Si (Fd-3m, no. 227), ordered substitutional alloy with C occupying 1/16 of the Si sites, neutral Si15C cell of symmetry F-43m, in shear on (111) along [11-2], other stresses relaxed by HSE06 on r²SCAN geometries (remark: not checked against measurements; a rough estimate, from a coarse k-mesh; earlier instabilities weren't tested) -> theoretical shear strength estimated at the r2SCAN peak-stress strain 9.34 GPa
Ge (Fd-3m, no. 227), under a constant hydrostatic pressure of 4 GPa, in shear on (111) along [11-2], other stresses relaxed, stress and strain counted from the hydrostatic state by RPBE (remark: not checked against measurements) -> ideal shear strength (first maximum of the true stress) 4.71 GPa, engineering shear strain γ at the ideal shear strength 24.5 %